vacuum-separated HfO2 (001) slab containing 4 cation planes and constructed from the tetragonal structure (space group P42/nmc), Miller indices based on a 3.6 × 3.6 × 5.2 Å unit cell, relaxed in-plane lattice constants, areas taken before relaxation, unpassivated; PBEsol on r2SCAN+rVV10 geometries (remark: not checked against measurements; the film left that phase as it relaxed, and what it became depends on the search); excess energy per surface area (mean of both faces, relative to the crystal): 0.886 J/m²; energy relative to the bulk monoclinic (P21/c) phase: 486.4 meV per cation; magnitude of the difference between its faces' vacuum levels: 0.00 eV
isolated slab with 6 metal-atom layers built from bulk ferroelectric Pca21 Hf0.5Zr0.5O2 in the (001) orientation, [001] polar axis, layer-by-layer Hf/Zr ordering, in-plane lattice vectors relaxed, as-cut reference areas, adsorbate-free, faces assigned by as-cut polarity; r2SCAN on r2SCAN+rVV10 geometries (remark: not checked against measurements; the film left that phase as it relaxed, and what it became depends on the search); excess energy per surface area (mean of both faces, relative to the crystal): 1.010 J/m²; energy relative to the bulk monoclinic (P21/c) phase: 333.0 meV per cation; vacuum level at the polarization's positive face minus that at its negative face: 0.01 eV